(101) surface of α-cristobalite SiO2 with a single-silanol density of 4.9 nm⁻², Cl atom (in C3H8ClOSi; bonded to Si) of the adsorbed product of the step O-Si(nPr)Cl2* + H2O → O-Si(nPr)Cl(OH)* + HCl (earlier: Si(nPr)Cl3 binds at O-H and loses Cl as HCl), adsorbed at an areal density of 0.61/nm² by HSE06 ΔSCF on r²SCAN+rVV10 geometries (remark: its lab check passed, but had no case like this; the product may have lower forms) => core-level Cl 2p3/2 binding energy (from the vacuum level of the adsorbate-free surface, calibrated to one measured line) 205.43 eV